First-principles data

[vdW-DF2] Hf2Ta3, (001) film, about 9 Å thick ({433} on the underlying cubic axes), with Zr for the outermost Hf: workfunction = 3.1 eV
[AM05] AuCaLaSn [F-43m, No. 216], neutral gold on the calcium site, 32-atom simulation cell: calculated electronic gap between occupied and empty levels = 0.000 eV
[DFT (PBEsol)] BiLuO₄ [I4₁/a, No. 88]: cell volume per atom = 13 Å³/atom
[BEEF-vdW] Cr₂GeSe₆V [R3, No. 146]: mean density of states in a window of roughly ±0.4 eV centred on EF = 0.429 states/eV per atom, spin polarisation near the Fermi level = 63.55 %, largest on-site spin moment = 2.898 μB
[vdW-DF-cx] Ga₂Mg₆Mn(10-10) surface [P-62m, No. 189], slab thickness = 13.9 Å (remark: not the ground state): magnetization M = 0.4 μ_B/atom
[PBEsol+DMFT] Co₇Ta [Fm-3m, No. 225], hafnium on the tantalum site, substitution level 1/4: max. long-lived d moment (PM state) = 0.768 μB, highest instantaneous on-site magnetic moment of the d electrons = 1.650 μB
[SOGGA] Na2TlPS4 [I-42m] (remark: doubtful: it includes the strain energy of another functional's geometry): ΔHf = -0.7 eV/atom
[MACE-MPA-0 (machine-learned potential)] Pt₂SSe [P-4m2, No. 115], neutral selenium vacancy, 32-atom simulation cell, with respect to the elemental phases: formation enthalpy = 3.4 eV